RPBE//rev-vdW-DF2 gives the dissociation of adsorbed NH into adsorbed H and N on Si-terminated NiSi2(111) (remark: not checked against measurements) a reaction energy E_rxn, non-interacting separate adsorbates of 0.66 eV. HSE06 ΔSCF on r2SCAN+rVV10 geometries gives a surface N atom (bonded to H and Si, and to Mo of the adsorbate; donating an H bond to N; 0.1 Å below the adsorbate-free surface's top heavy atom) beside the adsorbed product of the step N-H* + MoO2Cl2 → N-MoO2Cl* + HCl on Si(100)-(2×1), with one NH2 and one H on each dimer, and every NH2 on the same side of the row (coverage 0.85 per nm²) (remark: its lab check passed, but had no case like this; the product may have lower forms) a N 1s BE (vs. E_vac of the adsorbate-free surface, one-point calibration to experiment) of 402.39 eV. PBE0-D3(BJ)//ωB97X-D3(BJ) gives gaseous FeCp2 (name: bis(cyclopentadienyl)iron) a vertical ionization potential of 6.46 eV and an adiabatic ionization energy of 6.36 eV. r2SCAN+rVV10//rev-vdW-DF2 gives surface-bound CH3F on (001)-oriented, Mo/N-terminated beta-phase Mo2N (remark: the same calculation in rev-vdW-DF2 missed its lab check on binding energies) a free energy of adsorption with harmonic vibrational contributions at 200 °C and 10 Pa of 0.47 eV, a free energy of adsorption with harmonic vibrational contributions at 300 °C and 10 Pa of 0.68 eV and a free energy of adsorption with harmonic vibrational contributions at 400 °C and 10 Pa of 0.88 eV. ωB97M-V//PBE0-D3(BJ) predicts that the gas-phase reaction Si(nPr)(OMe)3 + H2O → Si(OH)(OMe)3 + C3H8 has a ΔH(298 K) of reaction of -111.1 kJ/mol, a ΔG_rxn at 298 K and 1 bar of -116 kJ/mol, a ΔG_rxn at 500 K and 1 bar of -121 kJ/mol and a ΔG_rxn at 700 K and 1 bar of -126 kJ/mol. r2SCAN with spin–orbit coupling + a Boltzmann size-effect model predicts that PZr [Fm-3m, No. 225] (grain-boundary-free, perfectly rough surfaces (p = 0), orientationally averaged) (remark: not checked against measurements; its bulk resistivity comes from a calculation that missed its lab check) has a 295 K resistivity of a square nanowire, 5 nm × 5 nm cross-section of 46.6 μΩ·cm, a 295 K resistivity of a square nanowire, 10 nm × 10 nm cross-section of 36.6 μΩ·cm, a 295 K resistivity of a square nanowire, 20 nm × 20 nm cross-section of 32.0 μΩ·cm and a 295 K resistivity of a square nanowire, 50 nm × 50 nm cross-section of 29.4 μΩ·cm. r2SCAN gives an excess fluorine atom in a-Ru50Ta50 (strongest binding site in one cell, Ta neighbor distances 2.12/2.17/2.21/2.23 Å) (remark: a learned potential made the glass) a partial charge on fluorine from Bader analysis of -0.85 e, an approximate partial atomic volume of fluorine of 8.4 Å^3 and a largest single-atom displacement in the host matrix (species: Ta) of 0.50 angstrom. PBEsol on HSE06 geometries predicts that an O_i center in hexagonal La2O3 (charge -1, spin 1/2, about C2h symmetry, nucleus: La with 8 O at 2.39 to 2.83 Å, 2.69 Å from the atom with the most spin, mean of 2 alike) (remark: this charge is never the stable one) has a spin density integrated over the atom's Voronoi cell of -0.002 electrons.